First-principles data

Compound	Symmetry	Case	Theory	Remark	Result
SiO2 on Si0.75Ge0.25(110) strained to Si	-	Si dangling bond (backed by three Si, a centre of the Pb family) near the interface, 0.7 Å into the Si0.75Ge0.25 from interface 2, total charge 0, reaction: Si• + H2 → Si-H + H	r2SCAN + transition-state theory with a kT/h prefactor	one path at one site in one model; the released atom ends up bonded, not free; the same calculation in HSE06 missed its lab check	log10(kf/s⁻¹) with zero-point energy correction at 125 °C 2.0; log10(kf/s⁻¹) with zero-point energy correction at 400 °C 6.7; log10 of the backward rate constant in s⁻¹, including ZPE correction, at 125 °C 6.7; log10 of the backward rate constant in s⁻¹, including ZPE correction, at 400 °C 9.5
H adsorbed on clean Ir(100), coverage 27.2 nm⁻²	-	surface unit cell of 1.18 nm²	r2SCAN+rVV10	-	mean net atomic charge (Bader) of added H with 2 Ir neighbours -0.06 e; mean bonded H-Ir interatomic distance, added H attached to 2 Ir 1.745 Å
SiH3(NMe2) adsorbed on W(110), with half a layer of O in threefold hollows (2×1)	-	undissociated, 0.88 molecules/nm²	r2SCAN+rVV10	partly dissociated, with a bond stretched by over 18%; at best metastable, as a reacted form is lower in r2SCAN+rVV10	minimum Si-W distance between adsorbate Si and surface W 2.52 Å; minimum H-W distance between adsorbate H and surface W 1.83 Å; largest-magnitude change in Si-H bond length on adsorption (signed) 0.306 Å; largest-magnitude change in Si-N bond length on adsorption (signed) 0.024 Å; largest-magnitude change in C-N bond length on adsorption (signed) 0.012 Å
HCl + Zr(OH)₃(OZrF₃) → ZrF₃Cl + Zr(OH)₄ (in water)	-	solutes in molecular (undissociated) form, 1 M in pure water, implicit solvation only	r2SCAN-D4/SMD//B3LYP-D4	checked against only a few measurements	change in Gibbs energy on reaction at 25 °C -5.5 kJ mol⁻¹
gaseous ZrOCl2	-	name: dichlorooxozirconium	ωB97X-D3(BJ)	-	stockholder (Hirshfeld) charge on Zr 0.92 e; stockholder (Hirshfeld) charge on O -0.44 e; Hirshfeld partial charge on each chlorine atom -0.24 e
monoclinic ZrO₂	No. 14	point defect Mo(Zr), overall spin moment 2 μB when the defect charge is 0, 3 μB when it is -1	HISS	such values missed their lab check	Eem for electron capture at q = 0 (vertical, if radiative) 0.30 eV; vertical photoionization energy for electron emission from charge state -1 3.17 eV
bare β-Ga2O3(010)	-	Cl atom (in ClMoO2; bonded to Mo, and to Ga of the surface) of the adsorbed product of the step MoO2Cl2 → MoO2Cl* + Cl*, coverage 0.73 per nm²	HSE06 ΔSCF on r2SCAN+rVV10 geometries	its lab check passed, but had no case like this; the surface is metastable, as it has a lower form; the product may have lower forms	Cl 2p3/2 core-level binding energy (CLBE, from the surface's pre-adsorption vacuum level, aligned to one measured peak) 205.18 eV
ordered In₀.₁₂₅Al₀.₈₇₅N	No. 8	point defect Na(In), ordered phase of the alloy	DD-RSH-CAM	-	free-to-bound emission linewidth at 300 K (electron capture in charge state -1) 0.60 eV
dissociation of adsorbed CH₃C(CH)CH₂ into adsorbed CH₃C(CH)CH and H on Mo(321)	-	-	harmonic transition-state theory on r2SCAN+rVV10//rev-vdW-DF2	the same calculation in rev-vdW-DF2 missed its lab check on barriers	log10(k1/s⁻¹), forward step, T = 200 °C 9.0; log10(k1/s⁻¹), forward step, T = 300 °C 9.7; log10(k1/s⁻¹), forward step, T = 400 °C 10.2; lg(k_rev/s⁻¹) at 300 °C, site-normalised, unit coverages 1.7
dissociative attachment (e + Ni(NH₂) → NH₂⁻ + Ni, gas phase)	-	-	CCSD(T)//ωB97X-D3(BJ)	not checked against measurements; spin-contaminated	reaction threshold energy from thermochemistry at 0 K 2.16 eV
monoclinic HfO₂(010) slab contacted on both sides by TiN(001)	-	Hf atom (bonded to 4 O at 2.02 to 2.30 Å, 1 C at 2.06 Å and 1 N at 2.19 Å; bonded to the added C; 2.3 Å into the monoclinic HfO2(010) from the electrode's outer plane) at C on O's site (2.2 Å into the monoclinic HfO2(010) from the electrode's outer plane) in a stack	r2SCAN ΔSCF	atoms' shifts narrowly missed their lab check; one small model of the interface; the stack has a lower, rebuilt form; includes a wider rearrangement of the stack; the oxide's binding energies are probably too high	Hf 4f binding-energy shift from gaseous HfF₄ (Fermi-level reference for the solid, vacuum-level reference for the gas) -9.48 eV
non-crystalline In–Ga–Zn oxide with [In]:[Ga]:[Zn] = 3:1:1	-	O atom (bonded to 2 In and 2 Ga; to 2 In and 1 Ga without the defect; 3.57 Å from the defect) at interstitial H (charge -1; as H on metal; nearest metals Ga at 1.7 Å, In at 1.8 Å, Zn at 2.7 Å, In at 3.2 Å and In at 3.3 Å)	LAK on r2SCAN geometries	such values missed their lab check; a learned potential made the glass; usually not the lowest form at this charge	NQCC C_Q for ¹⁷O 2.39 MHz
amorphous SiO₂ presenting 1.4 free OH per nm²	-	ligand transfer O* + Hhfac → O-H* + hfac*, which hands hfac to a top Si atom (originally bonded to 4 O), surface unit cell of 1.45 nm²	r2SCAN+rVV10	one patch of a glass that a learned potential made; the site is in a strained three-membered ring; the surface is metastable, as it has a lower form	O-Si separation at the saddle point (bond formed in the reaction) 2.01 Å; H-O separation at the saddle point (bond formed in the reaction) 1.12 Å; H-O separation at the saddle point (bond broken in the reaction) 1.30 Å; lower bound on the magnitude of the transition-state imaginary frequency 113 cm^-1
amorphous InGaZnO4 (cooled at 3 K/ps)	-	Ga atom (bonded to 4 O; 3.68 Å from the defect) at an O vacancy holding two H (charge 0; as two H on metals; the missing O was bonded to 2 In, 1 Ga and 1 Zn; nearest metals Ga at 1.7 Å, Zn at 2.0 Å, In at 2.2 Å, In at 2.6 Å and Zn at 3.3 Å)	HSE06 on r2SCAN geometries	such values missed their lab check; a learned potential made the glass	quadrupole interaction constant C_Q of the ⁷¹Ga nucleus -18.8 MHz
clean Cu(111) surface	-	full inhibitor layer of tris(dimethylamino)(methyl)silane (bound by SiMe(NMe2)3 → SiC7H20N3* + ½ H2), surface cell area 1.48 nm², 2.0 molecules nm⁻²	optB88-vdW//r2SCAN+rVV10	r2SCAN+rVV10 missed its lab check on layers' densities and losses; the full layer is unfavourable at 200 °C and 100 Pa; this layer may not form	mean energy of reaction per molecule -0.26 eV; reaction energy for re-adsorption of the most weakly bound molecule -0.31 eV
Al solute at the hcp Ru (21-31) twin boundary	-	substituted for Ru, areal solute concentration 1.07 atoms/nm²	r2SCAN + Landauer transport	this method missed its lab check on pure metals' clean boundaries; may not be converged	excess specific resistance relative to the clean boundary 0.060 fΩ m²; resistance-area product 0.828 fΩ m²; mean electron reflection probability 55.7 %; conductance per area from the Landauer formula 0.6726 ×10¹⁵ S/m²